formula, space group, system, functional, result
orthorhombic LiGaTaP₃, No. 40, constrained to the LiAlTaP₃ lattice, PBE, D(E) averaged from about 0.4 eV below to about 0.4 eV above E_F 0.333 states/eV per atom
HfNbTi2O8, Pmmm, +1% biaxial strain in the (001) plane, SevenNet-0 (machine-learned potential), energy relative to the unstrained structure 3.242 meV per atom; ⟨σ_∥⟩ (tension positive) 4.393 GPa
orthorhombic Sc₂In₃AlN₆, No. 38, "+3% [010] uniaxial strain, lateral dimensions fixed", PBEsol, "harmonic mean of the directional hole effective masses 0.839 m₀; energy relative to the unstrained structure 8.455 meV per atom; uniaxial stress (+ tensile, − compressive) 7.659 GPa"
monoclinic ordered Al₀.₅Ga₀.₅P₀.₇₅As₀.₂₅, No. 6, -0.8% uniaxial deformation along [100], PBEsol, "harmonic mean of the directional hole effective masses 0.302 m₀; energy relative to the unstrained structure 0.702 meV per atom; uniaxial stress (+ tensile, − compressive) -1.276 GPa"